DFT results

the aqueous cleavage of the Si-C bond of SiF3-CH2SiH3 (a cluster model of SiC or SiCO) by HF with H3O⁺, 3 further explicit waters, etchant at 1 mol/L, its parts already together, associative path
functional: ωB97M-V/C-PCM//B3LYP-D4
remark: this method missed its lab check; the change with temperature is unreliable
per-bond log10 TST rate (rate in s⁻¹) for 1 M preassociated etchant at T = 80 °C: -13.2

bond-breaking step that turns adsorbed NH2 into adsorbed NH plus hydrogen adatom on Si/Ti-terminated Ti5Si3(0001)
functional: optB88-vdW//rev-vdW-DF2
remark: the same calculation in rev-vdW-DF2 missed its lab check; the program warned about an electronic state
activation barrier relative to the adsorbed reactant: 0.48 eV

RuAl (CsCl prototype), Σ3 (111)[1-10] symmetric tilt grain boundary, Zn on Ru site, optimal segregation site, A = 0.62 nm² per solute atom
functional: r2SCAN meta-GGA
shortest Zn-Ru distance from the solute: 2.46 Å
shortest Zn-Al distance from the solute: 2.52 Å
Bader charge on the Zn solute atom: -0.51 e
Voronoi atomic volume of segregated Zn: 13.7 Å3

diamond-cubic Ge (space group Fd-3m), Ta on Ge's site, at the measured lattice, charge -1, spin 1, about Td symmetry, nucleus: Ge with 3 Ge at 2.44 Å and 1 Ta at 2.52 Å, 2.52 Å from the atom with the most spin, mean of 4 alike
functional: HSE06 hybrid DFT
remark: the isotropic part lacks core polarization
isotropic component of the germanium-73 hyperfine tensor: 16.0 MHz
anisotropic ⁷³Ge hyperfine coupling constant b (A∥ = a + 2b): 0.33 MHz

Ga dangling bond with two As and one O back-bond near the Al2O3/Ga-terminated GaAs(001) interface, 0.8 Å into the GaAs from interface 1, the upper cation-terminated (001) face of GaAs against Al2O3, total charge 0, reaction: among the atoms of Ga-H + H′2, a step that breaks Al-H and H-H and forms Ga-H and H-H
functional: HSE06 hybrid DFT
remark: one path at one site in one model; a more direct path may be much lower; a doubtful saddle; no saddle lies above both ends; not checked against measurements
energy of the activated complex (ref. charge-neutral passivated site alone and free H2): 1.66 eV

H_i defect in amorphous Ga-Zn oxide, cation ratio Ga:Zn = 1:2, 156-atom model no. 3
functional: r²SCAN + transition-state theory
remark: a learned potential made the glass; the activation energy is too high, to judge by measurements
log10 D (cm²/s) at 100 °C, EF at the CBM, with trapping in charge state -1: -17.2

hydrogen interstitial defect in amorphous In-Ga-Zn oxide of metal composition In:Ga:Zn = 5:1:3, sample-averaged
functional: HSE06 + transition-state theory with r²SCAN prefactors
remark: a learned potential made the glass; the activation energy is too high, to judge by measurements
log10(D [cm²/s]) (q = +1, T = 100 °C): -19.1
log10(D [cm²/s]) (q = +1, T = 200 °C): -15.3
log10(D [cm²/s]) (q = +1, T = 300 °C): -12.9

one S atom on free-standing monolayer h-BN, 21.8° tilt grain boundary (pentagons and heptagons, B–B bonds), transition state for passage through the defect, whose two faces differ after relaxation, one taken as the upper
functional: r²SCAN+rVV10
remark: bonds of the sheet break open
guest height above the sheet's central plane: 0.22 Å
net Bader charge of sulfur: -1.36 e
site-projected magnetic moment of S inside its PAW sphere: 0.00 μ_B
closest S···B contact distance between guest and sheet: 1.80 Å
largest shift in position of a sheet atom: 2.36 Å
energy cost of deforming the sheet: 8.51 eV

amorphous In-Ga-Zn oxide (In:Ga:Zn = 4:1:1), In atom (neighbours O at 2.07, 2.15, 2.18 and 2.19 Å; H at 1.82 Å; nearest metal Zn at 2.88 Å; 1.82 Å from the defect) at an O vacancy holding one H (charge -1; as H on metal; the missing O was bonded to 3 In; nearest metals In at 1.4 Å, In at 2.2 Å, In at 2.6 Å, In at 3.6 Å and Ga at 3.8 Å)
functional: r2SCAN meta-GGA
remark: such values missed their lab check, which had only other elements; a learned potential made the glass; metals trap two of the electrons, and in HSE06 such forms are almost never as stable as charge +1; includes a lasting rearrangement of the glass
quadrupole coupling constant C_Q of ¹¹⁵In: 346 MHz
quadrupolar asymmetry: 0.28

amorphous oxide with a metal composition of In:Ga:Zn = 3:2:1, defect-free, melt-quenched sample 3
functional: HSE06 ΔSCF on r²SCAN geometries
remark: such values missed their lab check; a learned potential made the glass
change in the mean O 1s − In 3d binding energy difference relative to crystalline In2O3: 0.10 eV
change in the site-averaged binding-energy spacing ΔEB(O 1s − Ga 2p) on going from crystalline β-Ga2O3 to the sample: -0.38 eV
change in the mean O 1s − Zn 2p binding energy difference relative to crystalline ZnO: -0.28 eV

alpha-quartz GeO2, complex formed by substitutional N on the O site and substitutional P on the Ge site, defect charge of 0
functional: r2SCAN meta-GGA
remark: such values missed their lab check
initial-state O 1s core-level binding energy shift relative to the pristine crystal for an atom 3.3 Å from the defect center (higher value of 2 inequivalent site types at that distance): 0.04 eV
ΔEB(Ge 2p) w.r.t. perfect bulk (initial-state approx., 1 atom, 3.4 Å from defect center): 0.31 eV
ΔEB(O 1s) w.r.t. perfect bulk (initial-state approx., 1 atom, 3.5 Å from defect center): 0.12 eV
ΔEB(Ge 2p) w.r.t. perfect bulk (initial-state approx., 1 atom, 3.6 Å from defect center): 0.33 eV
initial-state O 1s core-level shift (CLS) in binding energy vs. pristine bulk, mean over 2 atoms 3.6 Å from the defect centre: -0.31 eV
ΔEB(O 1s) w.r.t. perfect bulk (initial-state approx., 1 atom, 3.7 Å from defect center): -0.05 eV

rutile TiO2, substitutional Co on the Ti site, total magnetization (μB): 3 for q = +2, 2 for q = +1
functional: HISS
remark: the same atoms are lower as another defect; one charge is never the lowest (negative U); depends on the cell's size; such values missed their lab check
vertical luminescence energy for conduction-band electron capture, initial defect charge +2: 1.75 eV

Si1 Ti1 (space group Pnma, #62), vacancy-assisted Zr migration, Ti-site substitution plus Ti vacancy, b < c < a cell convention
functional: r2SCAN meta-GGA
remark: this method missed its lab check
extrinsic diffusion activation energy (fixed vacancy concentration): 3.42 eV

bare monoclinic ZrO2(-111), C atom (bonded to 3 H and N; one of 3 alike) of intact adsorbed NMe3, coverage 0.75 per nm²
functional: HSE06 ΔSCF on r²SCAN+rVV10 geometries
remark: its lab check passed, but had no case like this
C 1s BE (vs. E_vac of the adsorbate-free surface, one-point calibration to experiment): 291.18 eV

am-Ga2O3, O atom (neighbours Ga at 1.81 Å (which has 4 O), Ga at 1.86 Å (5 O), Ga at 2.08 Å (4 O); 2.18 Å from the defect) at an O vacancy (charge 0; the missing O was bonded to 3 Ga; nearest metals Ga at 1.4 Å, Ga at 1.7 Å, Ga at 2.3 Å, Ga at 3.0 Å and Ga at 3.6 Å)
functional: LAK on r²SCAN geometries
remark: such values missed their lab check; a learned potential made the glass
C_Q(¹⁷O): 3.86 MHz
quadrupolar asymmetry: 0.69

HfSiO4 (space group I41/amd), Sc on Hf's site, charge 0, spin 1/2, about C1 symmetry, nucleus: Sc with 8 O at 2.08 to 2.71 Å, part of the defect, 2.71 Å from the atom with the most spin
functional: DD-PBE0 on HSE06 geometries
remark: transition-metal guests' couplings missed their lab check; a lower, rearranged state exists
scandium-45 isotropic hyperfine constant: -9.17 MHz
axial anisotropic part b of the scandium-45 hyperfine tensor (A∥ = a + 2b): 1.05 MHz

amorphous indium gallium oxide with an atomic In:Ga ratio of 3:1, O atom (bonded to 4 In; to 3 In without the defect; 3.58 Å from the defect) at interstitial H (charge -1; as a hydroxyl; nearest metals In at 2.6 Å, In at 2.6 Å, In at 2.9 Å, In at 3.2 Å and In at 3.5 Å)
functional: r2SCAN meta-GGA
remark: not checked against measurements; a learned potential made the glass; metals trap two of the electrons, and in HSE06 such forms are almost never as stable as charge +1; without the cell's charged background, about 0.2 eV higher per unit of positive charge; with the core hole its sign may differ
initial-state oxygen 1s core-electron binding energy minus its mean value in the film without defects: 0.34 eV
O 1s BE shift (initial state only, same atom, defective minus pristine): 0.96 eV

diffusion of the pair of substitutional Cl and a vacancy on Si sites in bulk CoSi2
functional: r2SCAN meta-GGA
remark: this method missed its lab check
activation energy for migration: 1.94 eV

CH3CHOH adsorbed on the Ru(0001) surface with 2.5 preadsorbed acetylacetonate ligands per nm², 1.59 nm² cell, acac: acetylacetonate
functional: RPBE//rev-vdW-DF2
remark: the same calculation in rev-vdW-DF2 missed its lab check on clean surfaces; the clean surface's cell may differ in width
change in E_ads with respect to the pristine surface (positive = less strongly bound): 0.35 eV

In1 N1, substitutional Pt on the In site
functional: DD-RSH-CAM
remark: an unsure finite-size correction; a lower state may be missing; this method missed its lab check on levels
zero-phonon line energy E_ZPL for capture of an electron by the defect with charge +3: 0.36 eV
Franck–Condon relaxation energy on electron trapping by the +3 charge state: 0.41 eV
average phonon energy for electron capture in charge state +3: 60 meV
Huang–Rhys factor S (lower bound, electron capture, q = +3): 6.7
classical nonradiative multiphonon (NMP) barrier for electron capture in charge state +3: 0.00 eV

amorphous indium zinc oxide with an atomic In:Zn ratio of 1:3, O atom (bonded to 4 In; 3.36 Å from the defect) at interstitial H (charge -1; as H on metal; nearest metals Zn at 1.7 Å, In at 1.9 Å, Zn at 2.2 Å, In at 2.5 Å and Zn at 2.9 Å)
functional: r2SCAN meta-GGA
remark: not checked against measurements; a learned potential made the glass; usually not the lowest form at this charge; without the cell's charged background, about 0.2 eV higher per unit of positive charge; with the core hole its sign may differ
initial-state oxygen 1s core-electron binding energy minus its mean value in the film without defects: 0.00 eV
O 1s BE shift (initial state only, same atom, defective minus pristine): 0.00 eV

4H-SiC (space group P63mc), Al on C's site, 4H polytype, hexagonal (h) C site, charge +4, 1 unpaired electron, Al relaxed off the site, like an interstitial beside a vacancy, no free-carrier scattering, 1e20 defects/cm³, averaged over directions
functional: PBEsol (partly with r²SCAN force constants) + T-matrix and Boltzmann transport
remark: the same calculation in r2SCAN missed its lab check on dopants that give free carriers; the defect's scattering is probably a little low; leaves out scattering by the defect's spin or reorientation; rough, as its electronic state depends on the k-points; sensitive to a small gap between the defect's levels
lattice thermal conductivity κL at room temperature including only the force-constant perturbation of the defect: 120 W/(m·K)

gaseous LaEt2(OH), name: diethyl(hydroxo)lanthanum
functional: ωB97M-V//ωB97X-D3(BJ)
E(cation, rearranged minimum) − E(cation, neutral geometry): -1.02 eV

dissociation of adsorbed CH3CHO into CH3CO* and H* on Al-terminated NiAl(100)
functional: harmonic transition-state theory on r²SCAN+rVV10//rev-vdW-DF2
remark: the same calculation in rev-vdW-DF2 missed its lab check on barriers
log10 k_fwd (s⁻¹) at 200 °C: 8.0
log10 k_fwd (s⁻¹) at 300 °C: 9.0
log10 k_fwd (s⁻¹) at 400 °C: 9.6
log10 of the backward rate constant in site⁻¹ s⁻¹ at 300 °C and unit coverages: 5.4
reactive sticking coefficient at 300 °C (log10): 0.0

diffusion of the Si self-interstitial along the (211) twin boundary in C11b MoSi2
functional: RPBE
remark: not checked against measurements
segregation energy relative to the same defect in bulk MoSi2 (negative = favourable): -3.28 eV

amorphous oxide with a metal composition of In:Ga:Zn = 2:3:1, Ga atom (with a share of the trapped electrons; neighbours O at 1.87, 1.88 and 1.97 Å; nearest metal In at 2.67 Å; 1.79 Å from the defect) at an O vacancy holding one H (charge -1; as H on metal; the missing O was bonded to 1 In and 2 Ga; nearest metals In at 1.8 Å, Ga at 1.8 Å, Ga at 2.4 Å, Zn at 2.8 Å and In at 2.9 Å)
functional: LAK on r²SCAN geometries
remark: such values missed their lab check; a learned potential made the glass; metals trap two of the electrons, and in HSE06 such forms are almost never as stable as charge +1
NQCC C_Q for Ga-71: 19.1 MHz
quadrupolar asymmetry: 0.52

gas-phase dissociation SbCl2(OtBu) → SbCl(OtBu) + Cl
functional: r²SCAN-D4//ωB97X-D3(BJ)
remark: not checked against measurements
bond dissociation energy (BDE) at 0 K: 3.52 eV

calcium- and tin-codoped wurtzite GaN, with 4.17% and 4.17% of cation sites occupied, respectively, 0 GPa, Ga44Ca2Sn2N48 quasirandom supercell, single configuration
functional: r²SCAN+rVV10
remark: not checked against measurements
low-frequency dielectric constant for E ⊥ c, clamped cell: 9.87
static dielectric constant along c at fixed strain: 10.99

reaction Rh(EtCp)(chd)* → Rh(cyclo[CH2CHCHCHCHCH])(EtCp)* + H* on Rh(111) precovered with 1.3 (EtCp) per nm², 1.57 nm² cell, chd: 1,3-cyclohexadiene
functional: RPBE//rev-vdW-DF2
change in transition-state energy from the clean surface, with both energies relative to the gas: 0.48 eV

PtAl (space group P213), free-standing 0.73 nm thick (100) film, 6 atomic layers, both faces Al/Pt-terminated and cut 0.92 Å above the next Al/Pt layer, with 4.2 F atoms/nm² adsorbed in an ordered layer on the top face
functional: r2SCAN meta-GGA
relaxed interlayer distance between layers 1 and 2 from the top: 0.839 Å
relaxed interlayer distance between layers 2 and 3 from the top: 1.576 Å
relaxed interlayer distance between layers 3 and 4 from the top: 0.847 Å

SiO2/4H-SiC(11-20) interface, Si atom (bonded to 1 O at 1.83 Å and 3 C at 1.85 to 1.86 Å; 1.9 Å from the defect's centre; 2.3 Å into the 4H-SiC from the interface) at a C vacancy (charge +1; spin moment 1 μB; 2.2 Å into the 4H-SiC from the interface) in a stack
functional: PBEsol ΔSCF on HSE06 geometries
remark: atoms' shifts narrowly missed their lab check; one small model of the interface; atoms move off their sites; the frozen core made Si's shifts 12% too large in test molecules
Si 2p ΔBE (initial-state part, ref. mean BE inside 4H-SiC without the defect): 1.24 eV
final-state term of ΔBE(Si 2p) vs. avg. BE inside defect-free 4H-SiC: 0.12 eV

the reaction Ti(N(CH3)2)2Cl2* → Ti(CH3NCH2)(N(CH3)2)Cl2* + H* on Al-terminated Al3Ti(110) precovered with 8.6 Cl per nm², 1.4 nm² cell
functional: RPBE//rev-vdW-DF2
remark: the surface itself rearranges; may include a further rebuilding of the surface; the layer is metastable
ETS − E(gas-phase reactant): 1.94 eV